First-principles data

crystal & space group & case & theory & remark & result & observed \\
\hline
orthorhombic LaNi2Si & No. 59 & - & SOGGA & - & D(E) averaged from about 0.2 eV below to about 0.2 eV above E_F 0.955 states/eV per atom & - \\
cubic Pt2GeSi & No. 225 & fixed Ru2GeSi cell & r2SCAN meta-GGA & - & computed energy band gap 0.00 eV & - \\
Cu2Ag & P4/nmm & - & DFT (PBEsol) & doubtful: the cell is unstable against strain in DFT & single-crystal elastic constant C11 133.2 GPa; single-crystal elastic constant C12 136.3 GPa; single-crystal elastic constant C13 111.4 GPa; single-crystal elastic constant C33 199.1 GPa; single-crystal elastic constant C44 -31.71 GPa & - \\
TaWS3Se & P3m1 & - & rVV10 & - & computed energy band gap 0.00 eV & - \\
IrPdCuGa & F-43m & +2% biaxial strain in the (001) plane, other dimensions held & SOGGA & without LO-TO splitting & ω_max(Γ) 205 cm-1 & - \\
triclinic MgZnSi2Sb3P & No. 1 & uniaxial [001] strain of -0.8% & HSE06 hybrid DFT & - & V/N 26.2 Å³ per atom & - \\
cubic Ti8CO & No. 225 & - & mBEEF & - & D(E) averaged from about 0.4 eV below to about 0.4 eV above E_F 0.992 states/eV per atom; mixing energy relative to Ti4O and Ti4C in the Pm-3m structure -26.98 meV atom⁻¹ & - \\
monoclinic Pb2TiF8 & No. 12 & - & DFT-LDA & - & V/N 14.8 Å³ per atom & - \\
monoclinic CaBiS2Br & No. 12 & - & r²SCAN+D3(BJ) & - & mean Bi-site bond distance (CN = 5) 2.812 angstrom & - \\
tetragonal Pd4S & No. 114 & uniaxial [100] strain of +1.2% & PET-OMat-S (machine-learned potential) & - & lowest ω_opt(Γ) (< 0 if imaginary) 44.76 cm-1 & - \\
rock-salt KCl & Fm-3m & - & PBE0 & - & computed direct gap E_g,dir 7.345 eV & band gap 8.7 eV (rock salt, mostly low-temperature values) \\
monoclinic SnHfSi2O8 & No. 10 & - & r²SCAN+rVV10 & - & harmonic average of the effective mass of holes over crystal directions 1.526 mₑ & - \\
HgZn4Te5 & I-4m2 & +2.4% shear strain between [100] and [001] & HSE06 hybrid DFT & - & computed energy band gap 1.51 eV & - \\
rhombohedral SrCdNBr & No. 166 & - & DFT-LDA & - & V/N 19.8 Å³ per atom & - \\
SrLa2O4 & Fd-3m & - & DD-RSH-CAM & - & computed direct gap E_g,dir 6.582 eV & - \\
monoclinic Rb2InSbTe4 & No. 10 & - & HSE06 hybrid DFT & - & computed energy band gap 0.77 eV & - \\